First-principles data

When PdNi₁₂Ag₃ (space group P4/mmm, No. 123) is calculated with HSE12s (remark: doubtful: the cells may be in different spin or electronic states, so their differences needn't come from the stated change), the net magnetic moment μ is 0.72 μB/atom.
We ran TASK on K2H4FeS2O10 (space group P-1) and found that its net magnetic moment μ is 0.21 μB/atom.
When PtCu₅Co₄ (space group P3m1, No. 156) is calculated with HSE06, the net magnetic moment μ is 0.75 μB/atom.
We ran PBEsol on La2SmAg (space group I4/mmm) (remark: not the ground state) and found that its net magnetic moment μ is 1.60 μB/atom.
When CsRbIrCl4Br2 (space group I-4m2) is calculated with PBEsol, the net magnetic moment μ is 0.11 μB/atom.
We ran mBEEF on UPAs (space group P4/nmm) and found that its net magnetic moment μ is 0.55 μB/atom.
When CrPt₄AuP (space group P4/mmm, No. 123) is calculated with AM05, the net magnetic moment μ is 0.54 μB/atom.
When HfPtMn (space group I4mm, No. 107) is calculated with r²SCAN, the net magnetic moment μ is 0.00 μB/atom.
We ran r²SCAN on TiCu₂Al (space group Pm-3m, No. 221) and found that its net magnetic moment μ is 0.24 μB/atom.
We ran PBEsol on Mo₈Co (space group I4/mmm, No. 139) and found that its net magnetic moment μ is 0.26 μB/atom.
We ran r²SCAN on NbMoRuCo (space group F-43m, No. 216) (remark: doubtful: the run may have ended in a false, metastable or unconverged electronic or spin state) and found that its net magnetic moment μ is 0.01 μB/atom.
We ran r²SCAN on RhCo2Pt2 (space group C2/m) and found that its net magnetic moment μ is 1.15 μB/atom.
When Co5In2Ni (space group R3m) is calculated with WC, the net magnetic moment μ is 1.03 μB/atom.
When Cr₃Fe (space group Cmcm, No. 63) (under biaxial strain of -1.6% in the (001) plane) is calculated with r²SCAN, the net magnetic moment μ is 0.56 μB/atom.
When FeNbGe₂ (space group Pmmn, No. 59) (↑↑ spin arrangement) is calculated with PBEsol, the net magnetic moment μ is 0.65 μB/atom.
When MnPd₃Au₄ (space group Immm, No. 71) is calculated with PBEsol, the net magnetic moment μ is 0.57 μB/atom.